Computed values

AlB3Bi2P2 (Cmm2, #35) by DFT-PBEsol -> atomic volume 17.7 Å^3/atom
Ba3O2S4Sr3 (Cm, #8) by Hartree-Fock -> calculated VBM–CBM gap 9.55 eV
Ca2SbBr (P4/mmm) by DFT-r2SCAN -> D_calc 3.780 g/cm^3, mean nearest-neighbour (NN) spacing 3.063 Å, lattice constant a 4.495 Å, cell parameter along the c axis 6.125 Å, Ca-site bond length averaged over the 6 nearest neighbours 3.140 Å
titanium nickel silicide (TiNi2Si2) (I4/mmm, #139) by DFT-PBEsol -> lowest ω_opt(Γ) (< 0 if imaginary) 172.8 cm-1
C6Nb2TaVW2 (Amm2, #38) by DFT-PBEsol (remark: doubtful: the cell and its end members may not have kept one structure) -> ΔE_mix vs. I4mm TaNbWC3 and I4mm VNbWC3 5.272 meV per atom
C4Ge2PbSi5 (P3m1, #156) by vdW-DF-cx -> calculated VBM–CBM gap 0.00 eV
InGaAl4P6 (P3m1), -3% biaxial strain in the (0001) plane, other dimensions held by SevenNet-l3i5+D3(BJ) (machine-learned potential) -> strain energy 25.26 meV per atom, direction-averaged in-plane stress σip (positive for tension) -6.871 GPa
Cu-Pt-Cd compound CuPtCd4 (P4/mmm, #123) by DFT-r2SCAN -> D_calc 9.393 g/cm^3, mean nearest-neighbour (NN) spacing 2.715 Å, mean separation ⟨d⟩ between platinum and its 8 closest neighbors 2.752 Å, mean separation ⟨d⟩ between copper and its 8 closest neighbors 2.707 Å
scandium lead tin oxide (Sc2PbSnO6) (R3, #146) by DFT-PBEsol (remark: without LO-TO splitting) -> maximum zone-center phonon frequency (no LO-TO splitting) 654 cm-1
boron monosulfide (BS) (P-3m1, #164) by r²SCAN+D3(BJ) -> atomic volume 13.8 Å^3/atom
Rh-Pt compound RhPt2 (Immm, #71) by DFT-HSE06 -> calculated VBM–CBM gap 0.00 eV
strontium manganese antimonide (SrMn2Sb2) (P-3m1, #164) by DFT-HSE06 (remark: not the ground state; doubtful: it relaxed to a cell whose proportions differ from the given one's by over 8%) -> lowest ω_opt(Γ) (< 0 if imaginary) 64.25 cm-1